First-principles data

Task: estimate the HSE06 on r2SCAN geometries result for a Zn atom (neighbours O at 2.00, 2.03, 2.07, 2.08 and 2.08 Å; nearest metal Zn at 2.95 Å; 2.66 Å from the defect) at interstitial H (charge +1; as a hydroxyl; nearest metals Zn at 2.4 Å, Zn at 2.5 Å, Zn at 2.7 Å, Zn at 2.8 Å and Ga at 3.1 Å) in amorphous multicomponent oxide with In, Ga and Zn cations in a mole ratio of 3:1:2 (remark: such values missed their lab check; a learned potential made the glass).
Answer: ⁶⁷Zn quadrupolar coupling constant C_Q -17.1 MHz and EFG tensor asymmetry 0.67

Q: What does r2SCAN + one-dimensional multiphonon theory with HSE06 coupling give for Na on the Ga site in monoclinic gallium(III) oxide (6-coordinate Ga site, mean Ga–O bond length 2.00 Å, spin-only moments 1 μB (charge -1) and 0 μB (charge -2)) (remark: the host also self-traps holes; from an extrapolated curve; near or past the s-wave limit, so it only shows fast capture; such values missed their lab check badly, and real capture can be far faster)?
A: The σ$_{p}$(T = 300 K) for direct multiphonon capture of a hole at a defect of charge -2 is 9e-14 cm².

Q: What does PBEsol on HSE06 geometries give for N on O's site next to N on O's site in hexagonal La2O3 (P-3m1) (charge +3, spin 1/2, on the O site with 4 La at a mean 2.39 Å and the O site with 4 La at a mean 2.39 Å, about Ci symmetry, nucleus: O with 6 La at 2.35 to 2.87 Å, 4.58 Å from the atom with the most spin, mean of 2 alike)?
A: The isotropic part of the ¹⁷O hyperfine tensor is -0.89 MHz, the anisotropic part b of the ¹⁷O hyperfine interaction (A∥ = a$_{iso}$ + 2b) is -0.82 MHz, the ¹⁷O quadrupolar coupling constant C$_{Q}$ is 1.32 MHz and the spin density integrated over the atom's Voronoi cell is 0.004 electrons.

Q: What does HSE06 on r2SCAN geometries give for an O atom (bonded to 4 In; 3.49 Å from the defect) at an O vacancy (charge 0; the missing O was bonded to 3 In; nearest metals In at 2.3 Å, In at 2.3 Å, In at 2.4 Å, In at 2.8 Å and In at 3.2 Å) in amorphous indium zinc oxide with an atomic In:Zn ratio of 5:1 (remark: such values missed their lab check; a learned potential made the glass)?
A: The ¹⁷O quadrupolar coupling constant C_Q is 1.75 MHz.

Q: What does HSE06 give for a Sn–Sn defect pair ($\mathrm{Sn_{Hf}}$–$\mathrm{Sn_{Hf}}$) in monoclinic hafnia (charge -1, spin 1/2, about C1 symmetry, nucleus: O with 2 Hf at 2.02 to 2.10 Å and 1 Sn at 2.09 Å, 2.09 Å from the atom with the most spin) (remark: this charge is never the stable one)?
A: The smallest-magnitude principal value of the ¹⁷O hyperfine tensor is -57.4 MHz, the ¹⁷O HFC principal value A$_{ii}$ (second largest in magnitude) is -57.9 MHz, the ¹⁷O HFC principal value A$_{ii}$ (greatest in magnitude) is -84.7 MHz and the core spin-polarisation contribution to A$_{iso}$(¹⁷O) is 6.39 MHz.

Q: What does optB88-vdW//rev-vdW-DF2 give for the reaction Nb(Cp)* → Nb(cyclo[CCHCHCHCH])* + H* on Si-terminated NbSi2(10-12) precovered with 15.6 Si per nm² (surface cell area 1.53 nm²) (remark: the same calculation in rev-vdW-DF2 missed its lab check on clean surfaces' barriers; the layer has a lower arrangement that the search missed; the saddle has no imaginary mode on a rigid slab; the surface itself rearranges; counts from the reactant's rearranged layer; the layer is metastable; the barrier may be too low, as DFT didn't follow the whole path; the saddle is mainly another motion than the bond's breaking)?
A: The E$_{TS}$(covered) − E$_{TS}$(clean), both relative to the gas phase is 0.17 eV.

Task: estimate the r2SCAN result for a Zn atom (neighbours O at 1.94, 1.97, 1.98 and 2.00 Å; nearest metal Ga at 3.00 Å; 2.6 Å from the defect) at interstitial H (charge +1; as a hydroxyl; nearest metals Ga at 2.5 Å, Ga at 2.5 Å, Zn at 2.6 Å, In at 2.7 Å and In at 2.7 Å) in amorphous multicomponent oxide with In, Ga and Zn cations in a mole ratio of 2:1:2 (remark: not checked against measurements; a learned potential made the glass; includes a lasting rearrangement of the glass; without the cell's charged background, about 0.2 eV higher per unit of positive charge; with the core hole its sign may differ).
Answer: ΔE$_{B}$(Zn 1s, initial state) with respect to the pristine-film Zn average -0.12 eV and Zn 1s BE shift (initial state only, same atom, defective minus pristine) -0.39 eV

Q: What does PBEsol on rescaled r2SCAN geometries give for a free-standing 0.84 nm thick (11-20) film of Pd2Al3 (P-3m1) (4 atomic layers, 300 K, current along [0001]) (remark: not checked against measurements)?
A: The width-normalised ballistic conductance for a chemical potential shift of -0.2 eV is 6.85 G₀/nm, the width-normalised ballistic conductance for a chemical potential shift of -0.1 eV is 6.75 G₀/nm, the width-normalised ballistic conductance for a chemical potential shift of +0.1 eV is 6.48 G₀/nm and the width-normalised ballistic conductance for a chemical potential shift of +0.2 eV is 6.18 G₀/nm.

Task: estimate the r2SCAN result for a Si3≡Si• dangling bond near the HfSiO$_{4}$/Si(001) interface (0.6 Å into the Si from interface 1, the upper (001) face of Si against HfSiO4, total charge 0, reaction: Si-H + HF → Si-F + H2) (remark: one path at one site in one model; only H's modes are counted, with one too many at the saddle; not checked against measurements).
Answer: zero-point vibrational energy (ZPVE) correction to the forward barrier height, with H -0.108 eV, ZPE(TS) − ZPE(initial state), D isotope -0.076 eV, ΔE$_{ZPE}$,rev (H) 0.016 eV, zero-point vibrational energy correction to the reverse activation barrier, deuterium isotope 0.011 eV, ΔZPE of reaction for H -0.124 eV and ΔZPE of reaction for D -0.088 eV

Q: What does PBEsol ΔSCF on HSE06 geometries give for an O atom (bonded to 3 Si at 1.76 to 1.81 Å; 4.7 Å from the defect's centre; 5.7 Å into the amorphous SiO2 from the other interface) at an O vacancy (charge +2; 3.0 Å into the amorphous SiO2 from the interface) in a stack of a-SiO$_{2}$/a-InGaZnO$_{4}$ stack (remark: atoms' shifts narrowly missed their lab check; one small model of the interface; includes a wider rearrangement of the stack; atoms move off their sites; includes this model's interface dipole; not converged with the cell's size)?
A: The O 1s core-level shift with respect to the mean binding energy in the interior of a-InGaZnO$_{4}$ without the defect is 4.34 eV and the oxygen 1s chemical shift excluding final-state screening, referred to the average photoemission line inside the amorphous InGaZnO$_{4}$ film without the defect is 2.89 eV.

Q: What does r2SCAN give for Fe on the Al site in rhombohedral perovskite LAO (most stable geometry for each charge state) (remark: rough, as the host's stress is far from linear; the supercell may bias an open shell's anisotropy; not checked against measurements)?
A: The slope of defect formation energy vs. (001) biaxial tensile strain, charge state -1, Fermi level at VBM is -252 meV/% and the dE_f/dε (uniaxial stress ∥ [100], tensile ε > 0, q = -1, E$_{F}$ = E$_{VBM}$) is -57 meV/%.

Q: What does r2SCAN on HSE06 geometries give for a B–B defect pair ($\mathrm{B_{Al}}$–$\mathrm{B_{Al}}$) in wurtzite aluminum nitride (P6$_{3}$mc) (charge -1, spin 1/2, about C1 symmetry, nucleus: B with 3 N at 1.58 to 1.59 Å, part of the defect and with the most spin) (remark: this charge is never the stable one)?
A: The boron-11 quadrupole coupling constant (QCC) is 0.08 MHz and the spin density integrated over the atom's Voronoi cell is 0.477 electrons.